DFT results

[DFT-HSE06] wurtzite GaN in P63mc, Ge on Ga's site next to Li on Ga's site, charge +1, spin 1, about C1 symmetry, nucleus: Ga with 4 N at 1.93 to 1.95 Å, 3.88 Å from the atom with the most spin (remark: the isotropic part lacks core polarization): gallium-69 contact hyperfine constant = -54.5 MHz, b(⁶⁹Ga) (axial hf term, A∥ = a + 2b) = 1.11 MHz
[DFT-HSE06] beta-Ga2O3, complex of the oxygen vacancy and lithium at the gallium position, charge -1, spin 1/2, on the O site with 3 Ga at a mean 1.91 Å and the Ga site with 6 O at a mean 2.00 Å, about C1 symmetry, nucleus: Ga with 3 O at 1.85 to 1.90 Å, with the most spin (remark: this charge is never the stable one; the isotropic part lacks core polarization): gallium-69 contact hyperfine constant = 3022 MHz, b(⁶⁹Ga) (axial hf term, A∥ = a + 2b) = 85.5 MHz